DFT results

With r2SCAN, we obtain for an In atom (with a share of the trapped electrons; neighbours O at 2.15, 2.25, 2.31 and 2.31 Å; nearest metal In at 2.77 Å; 2.65 Å from the defect) at interstitial H (charge -1; as a hydroxyl; nearest metals In at 2.5 Å, Zn at 2.5 Å, In at 2.6 Å, In at 2.7 Å and In at 3.0 Å) in amorphous In-Zn oxide (In:Zn = 2:1) (remark: not checked against measurements; a learned potential made the glass; it may ionize in a larger cell; metals trap two of the electrons, and in HSE06 such forms are almost never as stable as charge +1; without the cell's charged background, about 0.2 eV higher per unit of positive charge; with the core hole its sign may differ) an initial-state indium 1s core-electron binding energy minus its mean value in the film without defects of 0.56 eV and an initial-state In 1s core-level binding energy shift relative to the same atom in the defect-free structure of 0.26 eV.